First-principles data

Q: What does r2SCAN give for KPbBi [No. 44]?
A: The net spin moment is 0.00 μB per atom.

Q: What does PBE give for LaRu2Al2B [P4/mmm]?
A: The net spin moment is 0.00 μB per atom.